Simulation summary

According to GGA-PBEsol, Laves phase KBi2 has a ρel-ph (T = 300 K, lowest-resistivity direction) of 26.85 uOhm cm, an electrical resistivity anisotropy ratio (max/min) of 1.00, a ρph(77 K) from Ziman's resistivity formula of 6.38 uOhm cm, a temperature coefficient of resistivity (TCR) due to electron-phonon scattering at 300 K of 0.34 % per K, a Drude scattering time τ at 300 K of 4.4 fs and a Drude plasma frequency ωp from PBEsol of 6.40 eV.
At the GGA-PBEsol level, ScTaC2 in R-3m, No. 166 shows a ρel-ph (T = 300 K, lowest-resistivity direction) of 15.60 uOhm cm, an electrical resistivity anisotropy ratio (max/min) of 1.05, a ρph(77 K) from Ziman's resistivity formula of 1.31 uOhm cm, a temperature coefficient of resistivity (TCR) due to electron-phonon scattering at 300 K of 0.50 % per K, a Drude scattering time τ at 300 K of 23.5 fs and a Drude plasma frequency ωp from PBEsol of 3.63 eV.
According to GGA-PBEsol, NaLa2Cu2Br2 in P-6m2, No. 187 has a ρel-ph (T = 300 K, lowest-resistivity direction) of 103.09 uOhm cm, an electrical resistivity anisotropy ratio (max/min) of 32.85 and a square-wire resistivity ρ (w = 8 nm, T = 300 K) of 123.8 uOhm cm.
At the GGA-PBEsol level, HfCuGeAs in P4/nmm, No. 129 shows a ρel-ph (T = 300 K, lowest-resistivity direction) of 11.58 uOhm cm, an electrical resistivity anisotropy ratio (max/min) of 5.07 and a square-wire resistivity ρ (w = 8 nm, T = 300 K) of 49.6 uOhm cm.
According to GGA-PBEsol, Os2Be7Si2B in R3m, No. 160 has a ρel-ph (T = 300 K, lowest-resistivity direction) of 54.33 uOhm cm, an electrical resistivity anisotropy ratio (max/min) of 1.29, a ρph(77 K) from Ziman's resistivity formula of 6.42 uOhm cm, a temperature coefficient of resistivity (TCR) due to electron-phonon scattering at 300 K of 0.437 % per K, a Drude scattering time τ at 300 K of 10.8 fs and a Drude plasma frequency ωp from PBEsol of 2.78 eV.
According to r²SCAN, Y2HgH2 in I4/mmm has a ρel-ph (T = 300 K, lowest-resistivity direction) of 25.13 uOhm cm.
According to GGA-PBEsol, V2Mo2Os in R-3m, No. 166 has a ρel-ph (T = 300 K, lowest-resistivity direction) of 8.64 uOhm cm, an electrical resistivity anisotropy ratio (max/min) of 1.31 and a square-wire resistivity ρ (w = 8 nm, T = 300 K) of 14.5 uOhm cm.
At the GGA-PBEsol level, TiIn in P4/mmm shows a ρel-ph (T = 300 K, lowest-resistivity direction) of 13.46 uOhm cm, an electrical resistivity anisotropy ratio (max/min) of 2.25, a ρph(77 K) from Ziman's resistivity formula of 2.20 uOhm cm, a temperature coefficient of resistivity (TCR) due to electron-phonon scattering at 300 K of 0.37 % per K, a Drude scattering time τ at 300 K of 16.7 fs and a Drude plasma frequency ωp from PBEsol of 4.21 eV.
According to r²SCAN, lithium monoboride in P63/mmc, No. 194 has a ρel-ph (T = 300 K, lowest-resistivity direction) of 4.52 uOhm cm, an electrical resistivity anisotropy ratio (max/min) of 10.07, a phonon-limited resistivity at 77 K from the Ziman formula (r2SCAN) of 1.10 uOhm cm, a r2SCAN relative temperature coefficient of the electron-phonon resistivity, d(ln ρ)/dT, at 300 K of 0.425 % per K, a r2SCAN Drude scattering time τ at 300 K of 17.8 fs and an unscreened plasma frequency ωp from the r²SCAN functional of 4.93 eV.
At the GGA-PBEsol level, Zr2NH2 in P-3m1, No. 164 shows a ρel-ph (T = 300 K, lowest-resistivity direction) of 13.06 uOhm cm, an electrical resistivity anisotropy ratio (max/min) of 1.25, a ρph(77 K) from Ziman's resistivity formula of 1.39 uOhm cm, a temperature coefficient of resistivity (TCR) due to electron-phonon scattering at 300 K of 0.44 % per K, a Drude scattering time τ at 300 K of 8.1 fs and a Drude plasma frequency ωp from PBEsol of 6.34 eV.
At the r²SCAN level, CaCu2Ge2 in I4/mmm, No. 139 shows a ρel-ph (T = 300 K, lowest-resistivity direction) of 7.24 uOhm cm, an electrical resistivity anisotropy ratio (max/min) of 1.67, a phonon-limited resistivity at 77 K from the Ziman formula (r2SCAN) of 1.61 uOhm cm, a r2SCAN relative temperature coefficient of the electron-phonon resistivity, d(ln ρ)/dT, at 300 K of 0.36 % per K, a r2SCAN Drude scattering time τ at 300 K of 13.8 fs and an unscreened plasma frequency ωp from the r²SCAN functional of 5.99 eV.
According to GGA-PBEsol, SrCoRuAs2 in I-4m2, No. 119 has a ρel-ph (T = 300 K, lowest-resistivity direction) of 36.66 uOhm cm, an electrical resistivity anisotropy ratio (max/min) of 1.30, a ρph(77 K) from Ziman's resistivity formula of 7.03 uOhm cm, a temperature coefficient of resistivity (TCR) due to electron-phonon scattering at 300 K of 0.36 % per K, a Drude scattering time τ at 300 K of 11.2 fs and a Drude plasma frequency ωp from PBEsol of 3.32 eV.
According to GGA-PBEsol, Sc3N2S in P-3m1, No. 164 has a ρel-ph (T = 300 K, lowest-resistivity direction) of 10.60 uOhm cm, an electrical resistivity anisotropy ratio (max/min) of 5.62, a ρph(77 K) from Ziman's resistivity formula of 0.56 uOhm cm, a temperature coefficient of resistivity (TCR) due to electron-phonon scattering at 300 K of 0.485 % per K, a Drude scattering time τ at 300 K of 22.1 fs and a Drude plasma frequency ωp from PBEsol of 3.90 eV.
At the GGA-PBEsol level, Zr2BCl in P63/mmc shows a ρel-ph (T = 300 K, lowest-resistivity direction) of 19.61 uOhm cm, an electrical resistivity anisotropy ratio (max/min) of 1.79, a ρph(77 K) from Ziman's resistivity formula of 2.59 uOhm cm, a temperature coefficient of resistivity (TCR) due to electron-phonon scattering at 300 K of 0.40 % per K, a Drude scattering time τ at 300 K of 21.5 fs and a Drude plasma frequency ωp from PBEsol of 3.14 eV.
At the GGA-PBEsol level, YPt2Be2C in I4/mmm, No. 139 shows a ρel-ph (T = 300 K, lowest-resistivity direction) of 7.23 uOhm cm, an electrical resistivity anisotropy ratio (max/min) of 5.86, a ρph(77 K) from Ziman's resistivity formula of 1.67 uOhm cm, a temperature coefficient of resistivity (TCR) due to electron-phonon scattering at 300 K of 0.383 % per K, a Drude scattering time τ at 300 K of 19.6 fs and a Drude plasma frequency ωp from PBEsol of 5.00 eV.
According to GGA-PBEsol, NaC3 in P-3m1, No. 164 has a ρel-ph (T = 300 K, lowest-resistivity direction) of 7.89 uOhm cm, an electrical resistivity anisotropy ratio (max/min) of 56.83 and a square-wire resistivity ρ (w = 8 nm, T = 300 K) of 15.0 uOhm cm.
At the GGA-PBEsol level, BaZn2Al2 in I4/mmm, No. 139 shows a ρel-ph (T = 300 K, lowest-resistivity direction) of 16.22 uOhm cm, an electrical resistivity anisotropy ratio (max/min) of 1.55 and a square-wire resistivity ρ (w = 8 nm, T = 300 K) of 30.2 uOhm cm.
According to r²SCAN, BiThTe in P4/nmm has a ρel-ph (T = 300 K, lowest-resistivity direction) of 15.91 uOhm cm, an electrical resistivity anisotropy ratio (max/min) of 16.68, a phonon-limited resistivity at 77 K from the Ziman formula (r2SCAN) of 5.01 uOhm cm, a r2SCAN relative temperature coefficient of the electron-phonon resistivity, d(ln ρ)/dT, at 300 K of 0.34 % per K, a r2SCAN Drude scattering time τ at 300 K of 11.8 fs and an unscreened plasma frequency ωp from the r²SCAN functional of 4.24 eV.
At the GGA-PBEsol level, ScHfBeAl3 in R-3m, No. 166 shows a ρel-ph (T = 300 K, lowest-resistivity direction) of 40.94 uOhm cm, an electrical resistivity anisotropy ratio (max/min) of 1.23, a ρph(77 K) from Ziman's resistivity formula of 4.65 uOhm cm, a temperature coefficient of resistivity (TCR) due to electron-phonon scattering at 300 K of 0.40 % per K, a Drude scattering time τ at 300 K of 12.3 fs and a Drude plasma frequency ωp from PBEsol of 3.01 eV.
According to GGA-PBEsol, LiNiGa2 in Fm-3m, No. 225 has a ρel-ph (T = 300 K, lowest-resistivity direction) of 7.15 uOhm cm, an electrical resistivity anisotropy ratio (max/min) of 1.00, a ρph(77 K) from Ziman's resistivity formula of 1.12 uOhm cm, a temperature coefficient of resistivity (TCR) due to electron-phonon scattering at 300 K of 0.37 % per K, a Drude scattering time τ at 300 K of 13.5 fs and a Drude plasma frequency ωp from PBEsol of 7.12 eV.
According to GGA-PBEsol, La3CuAl3Ge2 in P-62m has a ρel-ph (T = 300 K, lowest-resistivity direction) of 78.81 uOhm cm, an electrical resistivity anisotropy ratio (max/min) of 1.46, a ρph(77 K) from Ziman's resistivity formula of 14.88 uOhm cm, a temperature coefficient of resistivity (TCR) due to electron-phonon scattering at 300 K of 0.358 % per K, a Drude scattering time τ at 300 K of 7.3 fs and a Drude plasma frequency ωp from PBEsol of 2.76 eV.
According to r²SCAN, Ti2SnC MAX phase in P63/mmc has a ρel-ph (T = 300 K, lowest-resistivity direction) of 11.19 uOhm cm, an electrical resistivity anisotropy ratio (max/min) of 2.50, a phonon-limited resistivity at 77 K from the Ziman formula (r2SCAN) of 1.40 uOhm cm, a r2SCAN relative temperature coefficient of the electron-phonon resistivity, d(ln ρ)/dT, at 300 K of 0.419 % per K, a r2SCAN Drude scattering time τ at 300 K of 16.3 fs and an unscreened plasma frequency ωp from the r²SCAN functional of 4.63 eV.
According to GGA-PBEsol, HfAl2 in Fd-3m, No. 227 has a ρel-ph (T = 300 K, lowest-resistivity direction) of 27.97 uOhm cm, an electrical resistivity anisotropy ratio (max/min) of 1.00 and a square-wire resistivity ρ (w = 8 nm, T = 300 K) of 80.2 uOhm cm.
At the GGA-PBEsol level, LaCoGe3 in I4mm, No. 107 shows a ρel-ph (T = 300 K, lowest-resistivity direction) of 24.68 uOhm cm, an electrical resistivity anisotropy ratio (max/min) of 1.07 and a square-wire resistivity ρ (w = 8 nm, T = 300 K) of 42.1 uOhm cm.
According to r²SCAN, Sc2TlC in R-3m, No. 166 has a ρel-ph (T = 300 K, lowest-resistivity direction) of 11.28 uOhm cm, an electrical resistivity anisotropy ratio (max/min) of 14.20, a phonon-limited resistivity at 77 K from the Ziman formula (r2SCAN) of 3.34 uOhm cm, a r2SCAN relative temperature coefficient of the electron-phonon resistivity, d(ln ρ)/dT, at 300 K of 0.355 % per K, a r2SCAN Drude scattering time τ at 300 K of 23.0 fs and an unscreened plasma frequency ωp from the r²SCAN functional of 3.61 eV.
According to GGA-PBEsol, Th2CuSi3 in P-6m2, No. 187 has a ρel-ph (T = 300 K, lowest-resistivity direction) of 11.11 uOhm cm, an electrical resistivity anisotropy ratio (max/min) of 3.62, a ρph(77 K) from Ziman's resistivity formula of 1.91 uOhm cm, a temperature coefficient of resistivity (TCR) due to electron-phonon scattering at 300 K of 0.39 % per K, a Drude scattering time τ at 300 K of 18.6 fs and a Drude plasma frequency ωp from PBEsol of 4.24 eV.
According to GGA-PBEsol, LaSn in Cmcm, No. 63 has a ρel-ph (T = 300 K, lowest-resistivity direction) of 28.25 uOhm cm, an electrical resistivity anisotropy ratio (max/min) of 5.30 and a square-wire resistivity ρ (w = 8 nm, T = 300 K) of 38.5 uOhm cm.
According to r²SCAN, Nb3Au2 in I4/mmm has a ρel-ph (T = 300 K, lowest-resistivity direction) of 25.63 uOhm cm.
At the r²SCAN level, CaNi2P2 in I4/mmm shows a ρel-ph (T = 300 K, lowest-resistivity direction) of 9.62 uOhm cm.
At the GGA-PBEsol level, ordered Mg0.5Hg0.5Pd in P4/mmm, No. 123 shows a ρel-ph (T = 300 K, lowest-resistivity direction) of 3.64 uOhm cm, an electrical resistivity anisotropy ratio (max/min) of 1.59, a ρph(77 K) from Ziman's resistivity formula of 0.96 uOhm cm, a temperature coefficient of resistivity (TCR) due to electron-phonon scattering at 300 K of 0.35 % per K, a Drude scattering time τ at 300 K of 23.5 fs and a Drude plasma frequency ωp from PBEsol of 6.56 eV.
According to r²SCAN, epsilon-tantalum mononitride in P-62m, No. 189 has a ρel-ph (T = 300 K, lowest-resistivity direction) of 11.36 uOhm cm, an electrical resistivity anisotropy ratio (max/min) of 1.05, a phonon-limited resistivity at 77 K from the Ziman formula (r2SCAN) of 1.19 uOhm cm, a r2SCAN relative temperature coefficient of the electron-phonon resistivity, d(ln ρ)/dT, at 300 K of 0.436 % per K, a r2SCAN Drude scattering time τ at 300 K of 40.5 fs and an unscreened plasma frequency ωp from the r²SCAN functional of 3.24 eV.
At the r²SCAN level, KSr3Cu4 in P-6m2, No. 187 shows a ρel-ph (T = 300 K, lowest-resistivity direction) of 10.45 uOhm cm, an electrical resistivity anisotropy ratio (max/min) of 1.25, a phonon-limited resistivity at 77 K from the Ziman formula (r2SCAN) of 2.20 uOhm cm, a r2SCAN relative temperature coefficient of the electron-phonon resistivity, d(ln ρ)/dT, at 300 K of 0.35 % per K, a r2SCAN Drude scattering time τ at 300 K of 28.7 fs and an unscreened plasma frequency ωp from the r²SCAN functional of 3.90 eV.